{"compound": "HfSeTe", "system": "sheet", "method": "r²SCAN", "remark": "doubtful: it includes the strain energy of another functional's geometry", "E_form [eV/atom]": -1.25}
{"compound": "HgGeSe2", "system": "atomically thin sheet", "method": "GGA-PBEsol", "remark": "doubtful: it includes the strain energy of another functional's geometry", "E_form [eV/atom]": -0.01}
{"compound": "L10 CoPt", "space_group": "P4/mmm", "system": "1 + 1 superlattice", "method": "GGA-PBE", "E_form [eV/atom]": -0.08}
{"compound": "MgSn2I3Br3", "space_group": "P31m", "system": "1 + 1 superlattice", "method": "PET-OMat-S+D3(BJ) (machine-learned potential)", "E_form [eV/atom]": -1.08}
{"compound": "ScCdInC2", "space_group": "P-4m2", "method": "MACE-MPA-0 (machine-learned potential)", "E_form [eV/atom]": 0.77}
{"compound": "SbSI", "space_group": "Pnma", "method": "WC", "remark": "doubtful: it includes the strain energy of another functional's geometry", "E_form [eV/atom]": -0.45, "experiment": "SbSI (phase not stated): formation enthalpy = -25.4 kcal/mol (vapour pressure measurement)"}
{"compound": "AgCuNiSn", "space_group": "Pm", "method": "GGA-PBE", "remark": "doubtful: it includes the strain energy of another functional's geometry", "E_form [eV/atom]": 0.06}
{"compound": "2H-CuInO2", "space_group": "P63/mmc", "method": "DFT-LDA", "E_form [eV/atom]": -1.29}
{"compound": "Cd2ZnHgS2Se2", "space_group": "Pm", "system": "2 + 2 superlattice", "method": "GGA-PBEsol", "remark": "doubtful: it includes the strain energy of another functional's geometry", "E_form [eV/atom]": -0.48}
{"compound": "Ti2PdZn", "space_group": "P4/mmm", "method": "r²SCAN", "remark": "doubtful: it includes the strain energy of another functional's geometry", "E_form [eV/atom]": -0.35}
{"compound": "Co2Pt3Ni3", "space_group": "Pmmm", "method": "PET-OMat-S (machine-learned potential)", "E_form [eV/atom]": -0.07}
{"compound": "W4S4Se3Te", "space_group": "Pm", "method": "rSCAN", "remark": "doubtful: it includes the strain energy of another functional's geometry", "E_form [eV/atom]": -0.68}
{"compound": "Cu4TiS4", "space_group": "I-42m", "method": "r²SCAN", "remark": "doubtful: it includes the strain energy of another functional's geometry", "E_form [eV/atom]": -0.74}
{"compound": "TaNbGa6", "space_group": "Cmmm", "system": "1 + 1 superlattice", "method": "GGA-PBE", "E_form [eV/atom]": -0.23}
{"compound": "ZrNbTi2Ge4", "space_group": "Pmmm", "system": "1 + 1 superlattice", "method": "rSCAN", "remark": "doubtful: it includes the strain energy of another functional's geometry", "E_form [eV/atom]": -0.46}
{"compound": "lead hafnate (PbHfO3)", "space_group": "P4mm", "method": "SevenNet-l3i5 (machine-learned potential)", "E_form [eV/atom]": -2.57}
{"compound": "tungsten mononitride (WN)", "space_group": "P63/mmc", "method": "PW91", "E_form [eV/atom]": -0.24, "experiment": "WN (δ, WC-type, P-6m2): formation enthalpy = -24.5 kJ/mol (298 K)"}
{"compound": "HfZr3C2N2", "space_group": "Cmmm", "system": "1 + 1 superlattice", "method": "MACE-MPA-0 (machine-learned potential)", "E_form [eV/atom]": -1.41}
{"compound": "ZrTi2VGe4", "space_group": "Pmmm", "method": "RPBE", "E_form [eV/atom]": -0.35}
{"compound": "Pt2NiPdSi2", "space_group": "P-4m2", "system": "2 + 2 superlattice", "method": "GGA-PBEsol", "E_form [eV/atom]": -0.65}
{"compound": "WVSe2Te2", "space_group": "P3m1", "method": "DFT-LDA", "E_form [eV/atom]": -0.41}
{"compound": "HfZrCo4", "space_group": "F-43m", "system": "1 + 1 superlattice", "method": "PET-OMat-S (machine-learned potential)", "E_form [eV/atom]": -0.35}
{"compound": "PtRuNi2Si2Ge2", "space_group": "P1", "system": "2 + 2 superlattice", "method": "GGA-PBE", "E_form [eV/atom]": -0.45}
{"compound": "FePdNi2", "space_group": "P4/mmm", "method": "DFT-LDA", "remark": "doubtful: it includes the strain energy of another functional's geometry", "E_form [eV/atom]": 0.00}